Simulation summary

clean W(110), reaction HfCp(OMe)3 → C8H13HfO3* + H* (by C-H scission; HfCp(OMe)3 = (cyclopentadienyl)trimethoxohafnium) at a full inhibitor layer of (dimethylamino)trimethylsilane (bound by SiMe3(NMe2) → SiC5H14N* + ½ H2; 2.0 per nm²), surface cell area 1.48 nm² by r2SCAN+rVV10 (remark: the inhibitors move aside, over an unknown barrier) => reacting C-H distance at the transition state 1.30 Å, reacting H-W distance at the transition state 1.79 Å, reacting C-W distance at the transition state 2.56 Å
clean Ru(0001), reaction Ru(tmm)(CO)3 → C7H5O3Ru* + H* (by C-H scission; Ru(tmm)(CO)3 = tricarbonyl(trimethylenemethane)ruthenium) at a full inhibitor layer of benzaldehyde (bound by benzaldehyde → C7H5O* + ½ H2; 2.5 per nm²), less one molecule per cell,, surface cell area 1.57 nm² by r2SCAN+rVV10 => reacting C-H distance at the transition state 1.51 Å, reacting H-Ru distance at the transition state 1.67 Å, reacting C-Ru distance at the transition state 2.21 Å